At the LAK on r²SCAN geometries level, a Ga atom (neighbours O at 1.83, 1.84 and 1.87 Å; H at 1.59 Å; nearest metal Ga at 2.90 Å; 1.59 Å from the defect) at an O vacancy holding one H (charge +1; as H on metal; the missing O was bonded to 2 Ga and 1 Zn; nearest metals Ga at 1.7 Å, Zn at 2.0 Å, Ga at 2.5 Å, Zn at 2.9 Å and Ga at 3.1 Å) in amorphous Ga-Zn-O with Ga:Zn = 2:1 (remark: such values missed their lab check; a learned potential made the glass; includes a lasting rearrangement of the glass) shows a ⁷¹Ga quadrupolar coupling constant C_Q of 12.7 MHz and an EFG asymmetry parameter η of 0.16.
According to LAK on r²SCAN geometries, a Ga atom (bonded to 5 O; 3.67 Å from the defect) at an O vacancy (charge 0; the missing O was bonded to 3 Ga; nearest metals Ga at 1.5 Å, Ga at 2.0 Å, Ga at 2.1 Å, In at 3.5 Å and Ga at 3.7 Å) in amorphous In-Ga-O with In:Ga = 1:5 (remark: such values missed their lab check; a learned potential made the glass) has a ⁷¹Ga quadrupolar coupling constant C_Q of 15.7 MHz.
According to r²SCAN, a Ga atom (bonded to 4 O; 2.97 Å from the defect) at an O vacancy with one H 4.0 Å away (charge +1; as H on metal; the missing O was bonded to 3 Ga; the metals nearest to the vacant site are Ga at 1.7 Å, Ga at 2.1 Å, Ga at 2.4 Å, Ga at 3.0 Å and Ga at 3.4 Å) in amorphous Ga-Zn-O with Ga:Zn = 5:1 (remark: such values missed their lab check; a learned potential made the glass; includes a lasting rearrangement of the glass) has a ⁷¹Ga quadrupolar coupling constant C_Q of 40.8 MHz and an EFG asymmetry parameter η of 0.34.